Relaxed structures from a DFT study of these cases:
- N on Si's site with added H near the interface of SiO2 on Si(001) (model 3)
- N on Si's site near the interface of SiO2 on Si(001) (model 3)

They can include metastable forms and reference structures, such as a clean host or a free molecule. Learned potentials proposed many of the starting structures, and made any amorphous part.

A periodic cell (H7NO69Si132), relaxed in r2SCAN:
209
Lattice="10.8886 0 0 0 10.8886 0 0.5359 0.1607 30.0152" pbc="T T T"
O 2.816 8.19 0.135
O 8.329 2.701 0.231
Si 1.663 7.105 0.607
Si 3.932 9.316 0.605
Si 1.29 1.28 0.72
Si 4.401 4.104 0.675
Si 7.458 7.368 0.739
Si 9.141 9.092 0.721
Si 7.253 1.574 0.782
Si 9.448 3.762 0.823
Si 2.808 5.406 1.846
Si 8.329 5.508 1.937
Si 5.579 8.198 1.905
Si 2.836 0.023 1.957
Si 0.089 8.204 1.955
Si 5.684 2.763 2.072
Si 8.3 10.832 2.075
Si 0.045 2.604 2.172
Si 4.225 6.753 3.234
Si 4.232 1.364 3.315
Si 1.486 4.072 3.308
Si 9.716 6.772 3.349
Si 1.46 9.554 3.328
Si 7 4.157 3.386
Si 6.838 9.546 3.376
Si 9.631 1.243 3.499
Si 2.851 8.129 4.608
Si 2.853 2.714 4.663
Si 8.292 2.71 4.735
Si 0.153 5.408 4.712
Si 5.557 5.452 4.689
Si 8.271 8.14 4.651
Si 5.528 10.898 4.74
Si 0.142 10.822 4.792
Si 4.207 4.069 6.031
Si 1.515 6.786 6.029
Si 6.925 6.797 6.045
Si 4.173 9.483 6.033
Si 1.502 1.35 6.056
Si 6.911 1.359 6.076
Si 9.678 4.043 6.07
Si 9.621 9.46 6.065
Si 0.135 2.678 7.428
Si 5.549 2.715 7.404
Si 2.854 5.418 7.4
Si 8.283 5.405 7.383
Si 5.554 8.144 7.402
Si 11 8.105 7.387
Si 2.826 10.845 7.394
Si 8.275 10.85 7.406
Si 4.192 1.329 8.721
Si 9.651 6.74 8.742
Si 1.447 9.485 8.739
Si 9.647 1.302 8.769
Si 1.499 4.045 8.76
Si 6.927 4.056 8.757
Si 4.205 6.775 8.773
Si 6.914 9.493 8.769
Si 2.85 2.662 10.101
Si 8.275 2.671 10.102
Si 5.575 5.407 10.122
Si 11.006 5.384 10.098
Si 2.802 8.135 10.097
Si 8.285 8.09 10.088
Si 10.99 10.812 10.131
Si 5.532 10.877 10.08
Si 9.658 4.013 11.446
Si 4.145 9.542 11.416
Si 1.492 1.293 11.452
Si 6.891 1.318 11.45
Si 4.222 4.013 11.455
Si 1.456 6.749 11.459
Si 6.94 6.755 11.489
Si 9.629 9.416 11.474
Si 5.517 8.194 12.711
Si 11.012 2.634 12.779
Si 8.308 5.338 12.831
Si 2.859 5.389 12.765
Si 8.218 10.784 12.75
Si 5.571 2.682 12.858
Si 10.984 8.06 12.868
Si 2.812 10.844 12.865
Si 9.639 1.2 14.039
Si 4.243 6.787 14.045
Si 1.496 4.02 14.1
Si 4.194 1.335 14.222
Si 6.936 4.027 14.236
Si 1.431 9.469 14.208
Si 6.827 9.493 14.159
Si 9.611 6.685 14.26
Si 5.867 5.794 15.432
Si 7.803 7.732 15.402
Si 10.437 10.309 15.357
Si 8.322 2.495 15.45
Si 2.943 2.829 15.534
Si 2.861 8.069 15.455
Si 11.021 5.26 15.551
Si 5.5 10.855 15.628
O 2.062 1.911 16.619
Si 10.013 3.464 16.72
Si 4.188 4.584 16.703
Si 1.743 6.482 16.767
O 10.936 0.106 16.869
Si 7.154 1.068 16.948
Si 4.242 9.304 16.9
Si 0.566 1.648 17.208
O 2.953 5.507 17.312
Si 8.21 8.922 17.376
O 7.876 10.535 17.533
H 10.366 9.755 17.785
H 3.324 10.099 17.774
O 4.914 3.893 17.987
H 9.556 3.884 18.071
O 1.027 7.181 18.094
O 9.843 8.934 18.111
O 6.899 2.189 18.165
N 7.27 7.926 18.524
O 7.225 4.973 18.717
Si 5.636 8.53 18.674
O 0.594 1.589 18.816
Si 6.29 3.597 18.765
O 9.454 6.503 18.88
Si 10.621 7.609 18.907
Si 7.843 6.415 19.231
O 5.729 10.027 19.339
O 4.936 7.533 19.77
Si 10.983 1.357 20.311
O 5.875 3.301 20.297
O 11.052 8.189 20.336
O 9.36 1.24 20.519
O 7.767 6.424 20.848
Si 5.566 10.57 20.847
O 0.688 10.799 20.791
O 4.633 0.984 20.885
O 3.283 3.175 20.982
O 0.636 2.636 21.1
Si 4.755 2.565 21.211
O 7.02 0.128 21.383
Si 4.645 7.777 21.354
Si 10.888 9.447 21.358
O 9.294 9.713 21.521
Si 8.594 0.291 21.607
O 1.589 5.033 21.648
O 3.121 7.314 21.635
O 4.895 9.35 21.696
Si 1.874 3.418 21.762
Si 7.132 6.259 22.325
O 5.643 6.888 22.26
Si 2.419 6.133 22.495
O 5.274 2.752 22.732
O 7.108 4.697 22.759
O 0.677 9.098 22.758
O 8.825 0.907 23.075
O 1.891 2.809 23.249
O 3.597 5.293 23.216
O 7.973 7.1 23.42
Si 6.302 3.6 23.645
O 1.486 6.781 23.634
H 2.348 3.254 23.97
Si 0.77 8.161 24.064
O 7.276 2.565 24.406
Si 8.142 1.202 24.505
O 10.206 7.796 24.613
O 5.459 4.406 24.769
Si 4.027 5.142 24.76
Si 8.712 7.28 24.847
O 7.217 10.813 24.928
O 1.595 8.94 25.189
O 2.857 4.206 25.387
O 4.098 6.594 25.434
O 9.358 1.437 25.539
O 8.727 5.831 25.582
O 8.009 8.409 25.773
O 5.481 8.848 25.765
Si 6.919 9.589 25.962
H 3.031 10.773 26.139
O 0.777 2.717 26.163
Si 4.59 7.701 26.505
Si 2.272 9.577 26.511
Si 2.05 3.583 26.646
Si 10.184 2.245 26.661
O 9.369 3.607 27.007
Si 8.964 5.178 27.046
O 3.289 8.445 27.116
O 3.092 2.618 27.408
O 6.951 10.237 27.445
O 5.225 4.203 27.468
O 1.624 4.826 27.57
O 5.444 6.881 27.622
O 1.118 9.984 27.569
O 5.378 1.483 27.736
O 10.157 6.033 27.758
O 10.38 1.208 27.894
O 7.587 5.312 27.868
Si 4.554 2.836 28.054
Si 6.014 5.458 28.16
Si 6.138 0.263 28.501
Si 0.579 5.531 28.577
Si 11.031 10.774 28.588
O 9.916 9.738 29.159
O 1.373 6.734 29.296
H 7.714 7.298 29.318
O 5.072 10.206 29.274
O 7.188 0.945 29.504
O 4.427 3.094 29.645
O 10.95 4.414 29.614
H 2.339 2.369 29.728
O 5.771 5.353 29.762
O 0.943 0.324 29.916

A periodic cell (H7NO69Si132, charge +2), relaxed in HSE06:
209
Lattice="10.8886 0 0 0 10.8886 0 0.5359 0.1607 30.0152" pbc="T T T"
O 2.82 8.146 0.198
O 8.315 2.669 0.282
Si 4.39 4.098 0.622
Si 1.664 7.056 0.634
Si 1.292 1.228 0.725
Si 3.934 9.271 0.661
Si 7.235 1.531 0.786
Si 7.459 7.341 0.796
Si 9.143 9.074 0.755
Si 9.435 3.733 0.854
Si 2.823 5.375 1.878
Si 8.323 5.477 1.992
Si 0.085 8.166 1.983
Si 5.581 8.163 1.971
Si 2.82 10.87 2
Si 5.656 2.742 2.053
Si 8.284 10.803 2.112
Si 0.042 2.559 2.187
Si 4.221 1.347 3.34
Si 1.487 4.033 3.334
Si 4.22 6.719 3.286
Si 6.971 4.12 3.406
Si 9.712 6.748 3.395
Si 1.446 9.517 3.369
Si 6.839 9.517 3.435
Si 9.62 1.219 3.531
Si 2.848 2.688 4.71
Si 0.158 5.381 4.746
Si 5.55 5.418 4.736
Si 2.845 8.104 4.651
Si 8.275 8.113 4.714
Si 8.277 2.689 4.763
Si 0.131 10.797 4.83
Si 5.523 10.887 4.778
Si 1.494 1.32 6.104
Si 6.907 1.347 6.122
Si 4.204 4.044 6.09
Si 9.668 4.021 6.102
Si 1.513 6.764 6.074
Si 6.919 6.758 6.099
Si 9.623 9.446 6.13
Si 4.165 9.468 6.073
Si 8.277 5.365 7.443
Si 5.551 8.132 7.441
Si 11.014 8.091 7.446
Si 5.551 2.694 7.47
Si 11.008 2.659 7.47
Si 2.853 5.41 7.453
Si 2.825 10.825 7.454
Si 8.271 10.847 7.463
Si 4.19 1.312 8.788
Si 9.643 1.299 8.844
Si 1.494 4.027 8.795
Si 9.638 6.733 8.776
Si 4.212 6.765 8.829
Si 1.461 9.466 8.823
Si 6.894 9.496 8.813
Si 6.932 4.014 8.85
Si 10.99 5.374 10.121
Si 8.278 8.102 10.113
Si 8.254 2.61 10.239
Si 2.851 2.666 10.153
Si 5.579 5.402 10.184
Si 2.85 8.143 10.193
Si 10.999 10.819 10.2
Si 5.525 10.863 10.163
Si 1.514 1.298 11.519
Si 4.235 3.999 11.515
Si 9.686 4.007 11.509
Si 1.49 6.686 11.466
Si 6.927 6.806 11.521
Si 9.595 9.433 11.514
Si 6.864 1.226 11.622
Si 4.186 9.55 11.568
Si 2.846 5.347 12.828
Si 8.251 5.371 12.841
Si 11.015 8.085 12.81
Si 11.038 2.637 12.852
Si 5.572 8.19 12.877
Si 5.531 2.661 12.965
Si 8.165 10.63 12.957
Si 2.84 10.905 12.987
Si 9.545 1.257 14.034
Si 9.906 6.463 14.032
Si 4.173 6.802 14.087
Si 1.567 3.955 14.216
Si 1.449 9.407 14.197
Si 6.916 4.075 14.26
Si 4.197 1.37 14.45
Si 6.838 9.308 14.55
Si 5.731 5.736 15.445
Si 10.885 10.805 15.367
Si 8.367 2.67 15.464
Si 2.889 8.151 15.522
Si 11.152 5.328 15.606
Si 3.057 2.981 15.818
Si 5.592 10.902 15.786
O 1.086 1.013 15.975
H 8.588 6.904 16.033
Si 7.189 7.417 16.264
Si 10.022 3.675 16.794
Si 4.199 4.737 16.872
Si 1.77 6.628 16.868
Si 7.258 1.285 16.962
Si 4.212 9.428 16.976
Si 0.782 2.062 17.166
O 2.29 2.624 17.317
O 2.979 5.686 17.429
Si 9.875 10.546 17.482
O 8.379 0.232 17.589
H 3.278 10.175 17.871
N 6.986 7.525 18.032
H 9.583 4.077 18.146
O 0.949 7.284 18.105
O 6.812 2.293 18.153
O 4.915 4.118 18.172
O 10.908 0.935 18.34
O 10.019 9.201 18.326
Si 5.619 8.437 18.572
O 7.382 4.868 18.736
Si 6.294 3.659 18.85
O 9.393 6.674 18.867
Si 10.564 7.782 18.946
Si 7.805 6.398 19.136
O 6.03 9.838 19.313
O 4.875 7.502 19.676
Si 10.897 1.179 20.071
O 0.813 2.556 20.213
O 5.918 3.287 20.356
O 11.05 8.121 20.44
O 9.357 1.205 20.545
O 0.719 10.745 20.644
O 4.762 0.902 20.677
O 7.584 6.535 20.735
Si 5.658 10.459 20.769
O 3.313 3.026 20.878
Si 4.786 2.45 21.158
Si 1.793 3.331 21.309
O 1.574 4.95 21.283
Si 4.545 7.734 21.255
Si 10.962 9.431 21.391
O 7.058 10.895 21.427
O 3.02 7.263 21.482
O 4.832 9.308 21.565
O 9.392 9.737 21.622
Si 8.611 0.26 21.685
Si 6.995 6.23 22.239
O 5.497 6.831 22.183
Si 2.284 6.047 22.267
O 6.975 4.653 22.629
O 5.232 2.601 22.695
O 1.35 2.654 22.7
O 0.83 9.187 22.77
O 8.777 0.958 23.106
O 3.396 5.214 23.081
O 1.252 6.676 23.328
O 7.805 7.019 23.38
H 1.665 2.98 23.546
Si 6.205 3.563 23.573
Si 0.698 8.068 23.942
O 10.059 7.832 24.312
O 7.204 2.596 24.388
Si 8.059 1.228 24.532
O 5.298 4.379 24.626
Si 3.863 5.112 24.624
Si 8.632 7.269 24.751
O 7.138 10.833 24.932
O 1.478 8.59 25.226
O 2.707 4.197 25.29
O 3.997 6.571 25.288
O 9.262 1.453 25.572
O 8.777 5.864 25.552
O 7.969 8.415 25.682
O 5.441 8.791 25.699
Si 6.856 9.566 25.926
H 2.834 10.611 25.897
O 0.742 2.659 26.12
Si 4.53 7.631 26.398
Si 2.164 9.422 26.436
Si 2.01 3.548 26.592
Si 10.151 2.231 26.665
O 9.385 3.625 27.004
Si 8.981 5.2 27.02
O 3.265 8.391 27.065
O 3.099 2.611 27.321
O 5.303 4.099 27.413
O 6.882 10.172 27.429
O 5.377 6.777 27.49
O 1.054 9.903 27.515
O 1.579 4.745 27.575
O 5.324 1.406 27.779
O 7.59 5.348 27.817
O 10.168 6.03 27.768
O 10.371 1.172 27.878
Si 4.542 2.796 28.016
Si 6.008 5.407 28.083
Si 6.123 0.204 28.519
Si 0.572 5.489 28.587
Si 11.028 10.734 28.561
O 9.921 9.729 29.204
O 1.404 6.661 29.324
H 7.699 7.25 29.385
O 5.1 10.154 29.351
O 7.195 0.902 29.498
O 4.375 3.115 29.596
O 10.914 4.409 29.649
O 5.745 5.334 29.69
H 2.384 2.352 29.792
O 1 0.292 29.851

A periodic cell (H7NO69Si132, charge +2), relaxed in HSE06:
209
Lattice="10.8886 0 0 0 10.8886 0 0.5359 0.1607 30.0152" pbc="T T T"
O 2.827 8.168 0.198
O 8.32 2.692 0.274
Si 4.375 4.089 0.628
Si 1.68 7.075 0.642
Si 1.29 1.213 0.71
Si 9.145 9.063 0.749
Si 3.939 9.29 0.663
Si 7.244 1.55 0.774
Si 7.452 7.346 0.783
Si 9.445 3.736 0.877
Si 2.821 5.386 1.875
Si 5.657 2.748 2.045
Si 8.32 5.491 1.981
Si 0.087 8.179 1.978
Si 5.581 8.177 1.959
Si 2.829 10.892 1.996
Si 8.289 10.815 2.086
Si 0.048 2.55 2.184
Si 4.219 1.37 3.331
Si 1.475 4.051 3.316
Si 4.214 6.742 3.27
Si 6.961 4.144 3.386
Si 9.704 6.769 3.38
Si 1.44 9.546 3.353
Si 6.834 9.545 3.407
Si 9.61 1.228 3.519
Si 2.839 8.133 4.628
Si 2.843 2.72 4.688
Si 8.271 2.716 4.737
Si 0.149 5.404 4.724
Si 5.544 5.448 4.713
Si 8.266 8.146 4.682
Si 5.522 0.025 4.756
Si 0.124 10.82 4.816
Si 1.498 6.799 6.043
Si 4.157 9.504 6.041
Si 1.482 1.36 6.073
Si 6.896 1.384 6.093
Si 4.191 4.084 6.06
Si 9.655 4.055 6.074
Si 6.908 6.8 6.063
Si 9.603 9.479 6.099
Si 5.538 2.739 7.431
Si 11 2.703 7.438
Si 8.265 5.411 7.401
Si 2.841 5.453 7.418
Si 10.992 8.129 7.405
Si 5.544 8.174 7.405
Si 2.816 10.87 7.411
Si 8.26 10.891 7.429
Si 4.171 1.366 8.741
Si 9.62 6.776 8.737
Si 9.627 1.351 8.802
Si 1.479 4.077 8.759
Si 6.912 4.073 8.799
Si 4.194 6.819 8.783
Si 1.433 9.52 8.758
Si 6.88 9.545 8.773
Si 2.839 2.722 10.114
Si 10.973 5.426 10.083
Si 5.56 5.459 10.135
Si 2.811 8.2 10.117
Si 8.268 8.156 10.069
Si 5.504 10.918 10.107
Si 10.993 10.88 10.147
Si 8.238 2.682 10.178
Si 1.47 6.753 11.411
Si 6.843 1.309 11.538
Si 1.49 1.367 11.477
Si 4.215 4.067 11.469
Si 9.665 4.066 11.466
Si 6.897 6.872 11.464
Si 9.607 9.488 11.451
Si 4.116 9.624 11.476
Si 11.018 2.703 12.82
Si 2.815 5.413 12.777
Si 8.236 5.45 12.788
Si 11.021 8.157 12.777
Si 5.484 8.263 12.754
Si 8.179 10.74 12.831
Si 2.812 0.089 12.941
Si 5.518 2.728 12.905
Si 9.543 1.308 14.002
Si 9.896 6.538 13.971
Si 4.14 6.865 14.03
Si 1.534 4.04 14.183
Si 6.917 4.128 14.188
Si 1.453 9.479 14.182
Si 6.778 9.474 14.297
Si 4.152 1.476 14.39
Si 5.734 5.786 15.348
Si 8.383 2.755 15.409
Si 10.869 10.857 15.359
Si 2.919 8.244 15.508
Si 11.123 5.435 15.582
Si 5.608 0.157 15.676
Si 3.036 3.085 15.805
O 1.049 1.083 15.973
Si 6.905 7.727 15.987
H 8.248 7.455 16.573
Si 10.01 3.764 16.767
Si 1.766 6.725 16.835
Si 7.267 1.399 16.908
Si 4.212 4.843 16.853
Si 4.512 9.373 16.861
Si 0.758 2.132 17.167
O 2.269 2.699 17.295
N 5.851 8.299 17.255
O 2.97 5.774 17.395
Si 9.848 10.609 17.478
O 8.358 0.323 17.555
O 6.812 2.419 18.087
H 9.511 4.177 18.096
O 0.887 7.351 18.052
H 3.848 9.79 18.122
O 4.929 4.251 18.167
O 10.885 0.983 18.341
O 9.974 9.277 18.351
Si 6.276 3.734 18.875
O 7.353 4.959 18.902
Si 6.203 8.082 18.92
O 9.344 6.774 18.955
Si 10.543 7.854 18.951
Si 7.834 6.421 19.492
O 6.363 9.608 19.513
O 4.909 7.457 19.698
Si 10.888 1.191 20.08
O 0.805 2.567 20.207
O 5.871 3.244 20.34
O 11.105 8.171 20.422
O 4.873 0.774 20.591
O 9.356 1.204 20.583
O 0.735 10.775 20.669
Si 5.784 10.349 20.844
O 3.312 2.846 20.892
Si 4.811 2.311 21.132
O 7.911 6.302 21.106
O 1.662 4.904 21.248
Si 1.818 3.281 21.31
Si 4.597 7.659 21.282
Si 10.998 9.447 21.41
O 3.063 7.231 21.513
O 4.915 9.222 21.636
O 7.088 10.911 21.603
O 9.425 9.738 21.652
Si 8.657 0.266 21.76
O 5.554 6.698 22.147
Si 2.315 6.004 22.263
Si 7.018 6.088 22.448
O 5.253 2.433 22.675
O 1.326 2.651 22.706
O 6.948 4.513 22.803
O 0.848 9.156 22.793
O 3.417 5.169 23.09
O 8.883 0.961 23.177
O 1.246 6.623 23.295
H 1.621 2.992 23.554
Si 6.145 3.381 23.646
O 7.62 6.93 23.669
Si 0.665 7.998 23.924
O 10.005 7.756 24.219
O 7.139 2.432 24.479
Si 8.102 1.141 24.589
Si 3.841 5.038 24.64
O 5.181 4.151 24.68
Si 8.653 7.204 24.874
O 7.255 10.687 24.934
O 2.606 4.223 25.288
O 4.081 6.493 25.286
O 1.391 8.469 25.263
O 8.894 5.792 25.631
O 9.259 1.417 25.665
O 5.527 8.714 25.705
H 2.776 10.523 25.778
O 8.078 8.342 25.872
Si 6.932 9.486 25.986
O 0.729 2.635 26.158
Si 4.574 7.582 26.387
Si 2.147 9.351 26.397
Si 1.987 3.541 26.608
Si 10.16 2.196 26.739
O 3.29 8.355 27.002
O 9.403 3.58 27.125
Si 9.013 5.156 27.112
O 3.113 2.616 27.293
O 5.318 4.097 27.433
O 5.388 6.763 27.526
O 1.097 9.868 27.521
O 6.889 10.167 27.453
O 1.581 4.728 27.61
O 5.323 1.409 27.774
O 10.416 1.137 27.939
O 7.601 5.332 27.856
O 10.169 6.011 27.872
Si 4.541 2.797 28.015
Si 6.019 5.396 28.114
Si 6.125 0.215 28.52
Si 0.603 5.483 28.639
Si 11.067 10.679 28.58
O 9.942 9.678 29.191
O 1.439 6.675 29.326
H 7.687 7.27 29.371
O 5.098 10.175 29.356
O 7.2 0.927 29.486
O 4.348 3.116 29.594
H 2.335 2.317 29.731
O 10.984 4.406 29.719
O 5.749 5.325 29.717
O 1.025 0.214 29.889

A periodic cell (H7NO69Si132, charge +1, net moment 1 μB), relaxed in HSE06:
209
Lattice="10.8886 0 0 0 10.8886 0 0.5359 0.1607 30.0152" pbc="T T T"
O 2.83 8.139 0.191
O 8.325 2.663 0.278
Si 4.398 4.099 0.63
Si 1.674 7.053 0.638
Si 1.299 1.222 0.727
Si 3.941 9.265 0.665
Si 7.243 1.529 0.788
Si 7.47 7.335 0.799
Si 9.152 9.069 0.76
Si 9.444 3.726 0.859
Si 2.832 5.373 1.884
Si 8.335 5.471 1.994
Si 0.097 8.162 1.984
Si 5.591 8.158 1.972
Si 2.827 10.863 2.002
Si 5.667 2.74 2.054
Si 8.293 10.8 2.112
Si 0.053 2.554 2.189
Si 4.234 1.339 3.339
Si 1.5 4.026 3.337
Si 4.234 6.714 3.29
Si 6.984 4.112 3.409
Si 9.729 6.739 3.393
Si 1.459 9.509 3.373
Si 6.853 9.511 3.436
Si 9.633 1.212 3.534
Si 2.865 2.681 4.711
Si 0.173 5.375 4.749
Si 5.565 5.411 4.738
Si 2.859 8.098 4.656
Si 8.294 8.104 4.709
Si 8.292 2.683 4.766
Si 0.145 10.79 4.832
Si 5.537 10.881 4.778
Si 1.511 1.313 6.104
Si 6.924 1.338 6.124
Si 4.22 4.036 6.091
Si 9.685 4.015 6.105
Si 1.529 6.755 6.079
Si 6.943 6.751 6.094
Si 9.64 9.434 6.128
Si 4.183 9.461 6.075
Si 8.296 5.36 7.446
Si 5.579 8.124 7.433
Si 0.14 2.653 7.468
Si 5.57 2.688 7.472
Si 2.873 5.401 7.454
Si 0.142 8.083 7.451
Si 2.842 10.818 7.455
Si 8.29 10.835 7.458
Si 4.208 1.305 8.79
Si 9.662 1.285 8.832
Si 1.509 4.021 8.797
Si 9.658 6.724 8.785
Si 4.246 6.758 8.815
Si 1.486 9.456 8.826
Si 6.916 9.486 8.814
Si 6.954 4.004 8.852
Si 11.013 5.362 10.127
Si 8.295 8.096 10.122
Si 8.286 2.597 10.228
Si 2.87 2.66 10.152
Si 5.602 5.397 10.183
Si 2.89 8.125 10.177
Si 11.017 10.812 10.195
Si 5.546 10.855 10.164
Si 1.522 6.699 11.449
Si 1.528 1.295 11.516
Si 4.252 3.998 11.514
Si 9.68 4.005 11.506
Si 6.952 6.785 11.532
Si 9.628 9.425 11.516
Si 6.887 1.223 11.615
Si 4.209 9.54 11.569
Si 11.053 2.641 12.841
Si 2.859 5.345 12.821
Si 8.319 5.387 12.842
Si 11.044 8.046 12.776
Si 5.598 8.181 12.883
Si 5.559 2.664 12.961
Si 8.181 10.618 12.953
Si 2.856 10.899 12.981
Si 9.551 1.263 14.02
Si 9.775 6.666 14.132
Si 4.181 6.803 14.088
Si 1.563 3.97 14.219
Si 6.943 4.102 14.234
Si 1.447 9.397 14.162
Si 4.214 1.37 14.438
Si 6.867 9.293 14.563
Si 10.884 10.796 15.343
Si 5.74 5.738 15.448
Si 8.374 2.683 15.451
Si 11.123 5.368 15.527
Si 2.872 8.147 15.515
Si 3.061 2.978 15.796
Si 5.603 10.892 15.775
O 1.084 0.998 15.966
H 8.577 6.914 16.213
Si 7.18 7.417 16.316
Si 10.039 3.709 16.759
Si 1.737 6.606 16.84
Si 7.257 1.296 16.942
Si 4.191 4.736 16.856
Si 4.194 9.436 16.962
Si 0.782 2.074 17.131
O 2.297 2.61 17.301
O 2.961 5.678 17.409
Si 9.865 10.548 17.458
O 8.373 0.242 17.587
H 3.263 10.203 17.844
O 6.801 2.302 18.139
H 9.585 4.077 18.118
O 0.923 7.266 18.093
N 6.921 7.523 18.084
O 4.899 4.131 18.175
O 10.898 0.951 18.328
O 10.012 9.212 18.321
Si 5.561 8.443 18.592
Si 6.278 3.661 18.842
O 7.368 4.87 18.767
O 9.359 6.693 18.891
Si 10.548 7.785 18.929
Si 7.772 6.409 19.153
O 5.986 9.84 19.34
O 4.801 7.527 19.705
Si 10.879 1.186 20.045
O 0.79 2.563 20.226
O 5.9 3.272 20.349
O 11.042 8.128 20.426
O 9.341 1.21 20.535
O 0.701 10.756 20.636
O 4.726 0.898 20.71
O 7.559 6.545 20.759
Si 5.633 10.462 20.792
O 3.294 3.038 20.879
Si 4.764 2.453 21.156
Si 1.772 3.339 21.309
O 1.554 4.96 21.287
Si 4.513 7.748 21.286
Si 10.947 9.436 21.371
O 7.04 10.909 21.434
O 2.987 7.288 21.534
O 4.825 9.314 21.615
O 9.376 9.742 21.615
Si 8.598 0.267 21.673
Si 6.966 6.234 22.25
O 5.465 6.825 22.202
Si 2.252 6.052 22.281
O 6.96 4.655 22.637
O 5.207 2.612 22.697
O 1.345 2.676 22.715
O 0.811 9.187 22.756
O 8.769 0.961 23.1
O 3.366 5.213 23.091
O 1.211 6.667 23.343
O 7.768 7.019 23.403
H 1.688 3.011 23.546
Si 6.187 3.562 23.572
Si 0.672 8.076 23.932
O 10.03 7.859 24.304
O 7.185 2.59 24.386
Si 8.05 1.228 24.524
O 5.285 4.382 24.63
Si 3.849 5.111 24.627
Si 8.616 7.274 24.756
O 7.135 10.828 24.93
O 1.457 8.595 25.217
O 2.7 4.19 25.296
O 3.984 6.571 25.292
O 9.251 1.46 25.567
O 8.789 5.869 25.553
O 7.956 8.409 25.702
O 5.43 8.795 25.704
Si 6.848 9.567 25.93
H 2.825 10.609 25.884
O 0.736 2.654 26.129
Si 4.519 7.633 26.399
Si 2.15 9.425 26.425
Si 2.003 3.545 26.598
Si 10.14 2.23 26.665
O 9.379 3.627 27.004
Si 8.98 5.204 27.022
O 3.248 8.393 27.057
O 3.094 2.61 27.329
O 5.296 4.102 27.413
O 6.876 10.178 27.429
O 5.365 6.779 27.492
O 1.044 9.911 27.504
O 1.574 4.748 27.572
O 5.321 1.409 27.782
O 7.583 5.354 27.805
O 10.165 6.028 27.779
O 10.354 1.168 27.876
Si 4.539 2.798 28.022
Si 6.001 5.41 28.083
Si 6.122 0.208 28.524
Si 0.573 5.488 28.594
Si 11.022 10.734 28.561
O 9.924 9.723 29.203
O 1.409 6.657 29.325
H 7.714 7.246 29.386
O 5.102 10.153 29.352
O 7.198 0.906 29.495
O 4.378 3.119 29.6
O 10.921 4.4 29.648
O 5.749 5.334 29.689
O 1.001 0.296 29.842
H 2.395 2.342 29.793
